## bare amorphous InGaZnO4, surface Ga atom (bonded to 3 O, and to F of the adsorbate; 1.7 Å below the adsorbate-free surface's top heavy atom; one of 2 alike) beside reacted NF3 (split into NO (with O from the slab, on O), F (on In and Zn) and 2 × F (on Ga)), coverage 0.86 per nm²
r2SCAN ΔSCF on r2SCAN+rVV10 geometries results
remark: its lab check passed, but had no case like this; one small patch, and a learned potential made the glass; its calibration, in a metal, may not carry over; other products may be lower
Ga 2p3/2 binding energy (referenced to the vacuum level of the adsorbate-free surface, calibrated to one measured line): 1122.89 eV

## hydroxylated (010) face of beta-Ga₂O₃ bearing 5.8 terminal and 5.8 bridging OH groups per square nanometer, surface Ga atom (bonded to 6 O; 3.2 Å below the surface's top heavy atom; one of 4 alike)
r2SCAN ΔSCF on r2SCAN+rVV10 geometries results
remark: its lab check passed, but had no case like this; its calibration, in a metal, may not carry over
Ga 2p3/2 XPS binding energy on the vacuum scale with single-line experimental calibration: 1122.49 eV

## bare GaN (101̄0) substrate, surface Ga atom (bonded to 3 N, and to N of the adsorbate; 0.1 Å below the adsorbate-free surface's top heavy atom) beside intact adsorbed aniline, adsorbed at a surface density of 1.01 × 10¹⁴ per cm²
PBEsol ΔSCF on r2SCAN+rVV10 geometries results
remark: its lab check passed, but had no case like this; its calibration, in a metal, may not carry over
Ga 2p3/2 binding energy (referenced to the vacuum level of the adsorbate-free surface, calibrated to one measured line): 1121.79 eV

## amorphous SiO₂ with 4.1 OH groups/nm², Ga atom (bonded to 3 Cl, and to O of the surface) of intact adsorbed GaCl3, adsorbed at a surface density of 0.69 × 10¹⁴ per cm²
PBEsol ΔSCF on r2SCAN+rVV10 geometries results
remark: its lab check passed, but had no case like this; one small patch, and a learned potential made the glass; the surface is metastable, as it has a lower form; its calibration, in a metal, may not carry over
Ga 2p3/2 binding energy (referenced to the vacuum level of the adsorbate-free surface, calibrated to one measured line): 1124.12 eV